## PtSSe (R-3m), sheet, 1-layer slab
HSE06+D3 results
calculated electronic band gap: 2.34 eV

## Ca2O4Ti (Fddd), point defect V_Ti^{0}, pure-element reservoirs, 28-atom supercell
r²SCAN results
remark: doubtful: the run may have ended in a false, metastable or unconverged electronic or spin state
formation energy: 15.84 eV

## Ge2LaMgRu2 (P4mm), point defect Cu_Ru, substituted fraction x = 1/8
HSE results
remark: doubtful: it includes the strain energy of another functional's geometry
energy of substitution: 1.71 eV

## Ag4Cu (100) (P4/nmm), 7.1 Å thick layer
GGA-PBEsol results
electronic density of states near the Fermi level (within about 0.2 eV): 0.297 states/eV per atom

## Pt2Ni3Si2 (C2/m)
HSE results
E_form: -0.60 eV per atom

## Al2ScSi2 (P-3m1)
PET-OMAD-S (machine-learned potential) results
E_form: -0.32 eV per atom

## AsNV3 (110) (Cmcm), 11.7 Å thick layer
r²SCAN results
average nearest-neighbor distance ⟨dNN⟩: 2.036 Å
film thickness t from the outermost nuclear positions: 11.11 Å
minimum distance between any two atoms: 1.850 Å

## wolframite-type MgMoO4 (P2/c), Cr substituting for Mo, 1 in 4
r2SCAN+rVV10 results
remark: doubtful: it includes the strain energy of another functional's geometry
energy of substitution: 2.46 eV

## Re3Ru (100) (Imm2), 8.2 Å thick layer
GGA-PBEsol results
workfunction: 4.58 eV

## rhombohedral LaAlO3 (R-3c), W substituting for Al, 1 in 8
GGA-PBEsol results
remark: doubtful: differences from other cells or methods may come from unequal k-meshes, smearings or other settings
maximum atom-resolved spin moment: 1.277 μ_B

## Ca2Rh3Zn (R-3m), point defect Ca_Zn^{0}, simulation box of 24 atoms
GGA-PBEsol results
electronic density of states near the Fermi level (within about 0.4 eV): 0.841 states/eV per atom

## CdGa4P4S (Cm)
GAM results
mh* (harmonic average over directions): 0.303 m0

## Ge3As2P (C2/m)
rev-vdW-DF2 results
volume: 22.6 Å³ per atom

## AlGaInP3 (Pm), point defect Sb_Ga (site 1 of 2), substituted fraction x = 1/4
r²SCAN results
lattice parameter a: 7.003 Å
b-axis lattice constant: 4.018 Å
c-axis lattice parameter: 9.711 Å
average distance from the dopant site to its 4 nearest neighbors: 2.648 Å
relative change in mean atomic volume: 3.206 %

## AlCaMg (10-10) (P-62m), 20.3 Å thick layer
HSE results
remark: doubtful
electronic density of states near the Fermi level (within about 0.2 eV): 0.492 states/eV per atom

## CoCuPt2 (100) (I4/mmm), 5.7 Å thick layer
r²SCAN results
net magnetic moment μ: 0.73 μB/atom

## LaSiZn3 (100) (I4mm), 4.2 Å thick layer
GGA-PBEsol results
workfunction: 3.77 eV

## Ti2ZnGe3 (Amm2), (010) surface, 7.3 Å film
r²SCAN results
remark: doubtful: the cells may differ in a second way, such as a distortion that only some of them made, so their differences needn't come from the stated change
workfunction: 3.90 eV

## Al2C2CrZr3 (P3m1), point defect Fe_Cr, substituted fraction x = 1/4
HSE results
remark: doubtful
energy of substitution: 0.57 eV

## CdPb5S6 (010) (C2/m), 6.2 Å thick layer
LDA results
remark: doubtful
workfunction: 4.61 eV

## OSn (Pca21), sheet, N = 2 layers
r2SCAN+SOC results
E_vac − E_CBM: 2.88 eV
observed: OSn (P4/nmm): electron affinity = 3.8 eV (printed film about 4 nm thick, UPS)

## MoPt4Rh4 (100) (I4/mmm), 8.2 Å thick layer
r²SCAN results
electronic density of states near the Fermi level (within about 0.2 eV): 1.502 states/eV per atom

## CdCsLaTe3 (Cmcm), point defect V_Cd^{0}, pure-element reservoirs, 36-atom supercell
HSE results
formation energy: 2.38 eV

## CsF6GeLi (C2)
r²SCAN results
strong-absorption edge at α = 10 × 10⁴ cm⁻¹: 8.088 eV
power reflection coefficient at 589 nm: 2.959 %
refractive index at 589 nm: 1.415
k at 589 nm: 0.000
refractive index at 193 nm: 1.520
k at 193 nm: 0.000

## BaPdAg2 (R-3m)
HSE results
electronic density of states near the Fermi level (within about 0.2 eV): 0.375 states/eV per atom
mean magnitude of the group velocity on the Fermi surface: 7.138 10⁵ m/s

## scheelite LuO4V, point defect Gd_Lu, substituted fraction x = 1/4
HLE17 results
total spin magnetic moment of the cell: 7 μ_B
maximum atom-resolved spin moment: 6.664 μ_B

## Ru2NiB2 (P4/mbm), Co substituting for Ru, 1 in 16
GGA-PBEsol results
electronic density of states near the Fermi level (within about 0.4 eV): 0.661 states/eV per atom

## Ag7Pt (Fm-3m), point defect N_i^{0}, simulation box of 32 atoms
r²SCAN results
electronic density of states near the Fermi level (within about 0.4 eV): 0.268 states/eV per atom

## Sr4Cu2O4BrClI2 (Amm2)
r²SCAN results
calculated electronic band gap: 0.00 eV

## ordered Mg0.25Cd0.75Te (010) (Cm), 6.9 Å thick layer
HSE results
specific surface energy: 0.25 J/m²

## F2NiS2Se4 (Cm)
rev-vdW-DF2 results
electron band mass: 1.06 m0

## Bi2S2Se (Immm)
SevenNet-0 (machine-learned potential) results
E_form: -0.33 eV per atom